{"formula": "Hf2 N3 Sr1", "sg": "C2/m", "case": "Cl atom occupying a N lattice site (4-fold site), 1 out of 15", "xc": "r2SCAN meta-GGA", "lattice parameter a [Å]": 5.750, "b-axis lattice constant [Å]": 11.17, "lattice parameter c [Å]": 3.608, "doped-site bond distance d_avg, averaged over the 4 nearest neighbours [Å]": 2.567, "atomic volume change ΔΩ/Ω0 [%]": 2.855}
{"formula": "L10 NiCu", "case": "Ag atom occupying a Ni lattice site, 1 out of 16", "xc": "r2SCAN meta-GGA", "lattice parameter a [Å]": 2.492, "lattice parameter c [Å]": 3.580, "doped-site bond distance d_avg, averaged over the 12 nearest neighbours [Å]": 2.575, "atomic volume change ΔΩ/Ω0 [%]": 2.015}
{"formula": "Ba5TaN4F2", "sg": "Amm2", "xc": "r2SCAN meta-GGA", "lattice parameter a [Å]": 7.936, "b-axis lattice constant [Å]": 10.39, "lattice parameter c [Å]": 6.356}
{"formula": "Ca2 N3 V1", "sg": "Cmc21", "case": "Mo atom occupying a vanadium lattice site, 1 out of 6", "xc": "HSE06 hybrid DFT", "lattice parameter a [Å]": 11.01, "b-axis lattice constant [Å]": 6.410, "lattice parameter c [Å]": 5.150, "doped-site bond distance d_avg, averaged over the 4 nearest neighbours [Å]": 1.891, "atomic volume change ΔΩ/Ω0 [%]": 1.085}
{"formula": "Ag1 Au1 C4 N4", "sg": "P2/c", "case": "Hg atom occupying an Ag lattice site, 1 out of 4", "xc": "r2SCAN meta-GGA", "lattice parameter a [Å]": 5.911, "b-axis lattice constant [Å]": 5.392, "lattice parameter c [Å]": 13.43, "doped-site bond distance d_avg, averaged over the 4 nearest neighbours [Å]": 2.510, "atomic volume change ΔΩ/Ω0 [%]": 1.502}
{"formula": "Li3 Np1 O4", "sg": "Fmmm", "case": "Ag atom occupying a Li lattice site (site 1 of 3), 1 out of 12", "xc": "DFT (PBEsol)", "lattice parameter a [Å]": 6.321, "b-axis lattice constant [Å]": 8.405, "lattice parameter c [Å]": 12.86, "doped-site bond distance d_avg, averaged over the 6 nearest neighbours [Å]": 2.376, "atomic volume change ΔΩ/Ω0 [%]": 3.510}
{"formula": "In1 Pd1 Pt1 Y1", "sg": "F-43m", "case": "Zn atom occupying a Pt lattice site, 1 out of 8", "xc": "r2SCAN meta-GGA", "lattice parameter a [Å]": 6.758, "doped-site bond distance d_avg, averaged over the 8 nearest neighbours [Å]": 2.947, "atomic volume change ΔΩ/Ω0 [%]": 0.218}
{"formula": "Cd3 Hg1 Te6 Zn2", "sg": "P3m1", "case": "As atom occupying a Te lattice site (site 6 of 6), x_As = 4.17%", "xc": "r2SCAN meta-GGA", "lattice parameter a [Å]": 4.500, "lattice parameter c [Å]": 22.32, "doped-site bond distance d_avg, averaged over the 4 nearest neighbours [Å]": 2.580, "atomic volume change ΔΩ/Ω0 [%]": -1.168}
{"formula": "Sc1 Y1 Zn6", "sg": "P4/mmm", "case": "Ga atom occupying a Zn lattice site (next to 8 Zn), 1 out of 24", "xc": "r2SCAN meta-GGA", "lattice parameter a [Å]": 4.554, "lattice parameter c [Å]": 6.451, "doped-site bond distance d_avg, averaged over the 8 nearest neighbours [Å]": 2.773, "atomic volume change ΔΩ/Ω0 [%]": 0.297}
{"formula": "Al3 Co2 Ni1", "sg": "P3m1", "xc": "r2SCAN meta-GGA", "lattice parameter a [Å]": 2.702, "lattice parameter c [Å]": 11.86}
{"formula": "HfSnO4", "sg": "I-4m2", "xc": "r2SCAN meta-GGA", "lattice parameter a [Å]": 3.959, "lattice parameter c [Å]": 10.59}
{"formula": "Co4 Ni3 Pd3", "sg": "P3m1", "case": "Cu atom occupying a Ni lattice site (next to 9 Ni and 3 Pd), x_Cu = 16.7%", "xc": "r2SCAN meta-GGA", "lattice parameter a [Å]": 2.604, "lattice parameter c [Å]": 20.79, "doped-site bond distance d_avg, averaged over the 12 nearest neighbours [Å]": 2.597, "atomic volume change ΔΩ/Ω0 [%]": 0.371}
{"formula": "Al4 Sc1 Ta2", "sg": "I4/mmm", "xc": "r2SCAN meta-GGA", "lattice parameter a [Å]": 6.754, "lattice parameter c [Å]": 5.417}
{"formula": "Mo1 S8 Sn2 V1", "sg": "P3m1", "case": "Te atom occupying a S lattice site (site 2 of 8), 1 out of 32", "xc": "rVV10", "lattice parameter a [Å]": 3.446, "lattice parameter c [Å]": 24.48, "doped-site bond distance d_avg, averaged over the 3 nearest neighbours [Å]": 3.102, "atomic volume change ΔΩ/Ω0 [%]": 1.071}
{"formula": "Al3 As3 In4 P4", "sg": "Cm", "case": "Ge atom occupying a P lattice site (site 3 of 4), 1 out of 12", "xc": "r2SCAN meta-GGA", "lattice parameter a [Å]": 7.108, "b-axis lattice constant [Å]": 4.104, "lattice parameter c [Å]": 23.75, "doped-site bond distance d_avg, averaged over the 4 nearest neighbours [Å]": 2.542, "atomic volume change ΔΩ/Ω0 [%]": 0.589}
{"formula": "Ca1 O8 P2 Sn1", "sg": "C2/m", "case": "As atom occupying a P lattice site, 1 out of 6", "xc": "HSE06 hybrid DFT", "lattice parameter a [Å]": 8.092, "b-axis lattice constant [Å]": 5.314, "lattice parameter c [Å]": 7.228, "doped-site bond distance d_avg, averaged over the 4 nearest neighbours [Å]": 1.679, "atomic volume change ΔΩ/Ω0 [%]": 1.207}
{"formula": "famatinite-type Cu3SbSe4", "case": "Co atom occupying a Sb lattice site, 1 out of 4", "xc": "r2SCAN meta-GGA", "lattice parameter a [Å]": 5.600, "lattice parameter c [Å]": 11.21, "doped-site bond distance d_avg, averaged over the 4 nearest neighbours [Å]": 2.355, "atomic volume change ΔΩ/Ω0 [%]": -2.966}
{"formula": "Bi3 Ga2 Sb1 Te9", "sg": "Cm", "xc": "r²SCAN+rVV10", "lattice parameter a [Å]": 22.09, "b-axis lattice constant [Å]": 4.260, "lattice parameter c [Å]": 11.64, "calculated density [g/cc]": 6.744, "mean nearest-neighbor separation [Å]": 2.862, "conventional unit cell angle β [°]": 113.7}
{"formula": "Cu7 In1", "sg": "Fm-3m", "xc": "r2SCAN meta-GGA", "lattice parameter a [Å]": 7.405}
{"formula": "C3 Nb2 Ta3 Ti1", "sg": "P3m1", "case": "Mo atom occupying a Ta lattice site (site 1 of 3), 1 out of 12", "xc": "r2SCAN meta-GGA", "lattice parameter a [Å]": 3.102, "lattice parameter c [Å]": 14.81, "doped-site bond distance d_avg, averaged over the 3 nearest neighbours [Å]": 2.151, "atomic volume change ΔΩ/Ω0 [%]": -0.477}
{"formula": "Au3 Ge4 La2 Pd1", "sg": "P-4m2", "case": "Ga atom occupying a Ge lattice site (site 2 of 3), 1 out of 16", "xc": "r2SCAN meta-GGA", "lattice parameter a [Å]": 4.444, "lattice parameter c [Å]": 10.46, "doped-site bond distance d_avg, averaged over the 4 nearest neighbours [Å]": 2.598, "atomic volume change ΔΩ/Ω0 [%]": -0.193}
{"formula": "Pt8 V1", "sg": "I4/mmm", "xc": "DFT (PBEsol)", "lattice parameter a [Å]": 8.279, "lattice parameter c [Å]": 3.864}
{"formula": "SiS2", "sg": "P21/c", "case": "V substituting for Si, 1 in 12", "xc": "r²SCAN+D3(BJ)", "lattice parameter a [Å]": 6.241, "b-axis lattice constant [Å]": 7.726, "lattice parameter c [Å]": 5.904, "doped-site bond distance d_avg, averaged over the 4 nearest neighbours [Å]": 2.213, "atomic volume change ΔΩ/Ω0 [%]": 0.357}
{"formula": "Fe3 Mn5", "sg": "Cmmm", "case": "Zn atom occupying a Fe lattice site (next to 4 Fe and 8 Mn), 1 out of 12", "xc": "DFT (PBEsol)", "remark": "doubtful", "lattice parameter a [Å]": 7.018, "b-axis lattice constant [Å]": 6.921, "lattice parameter c [Å]": 3.486, "doped-site bond distance d_avg, averaged over the 12 nearest neighbours [Å]": 2.514, "atomic volume change ΔΩ/Ω0 [%]": 1.572}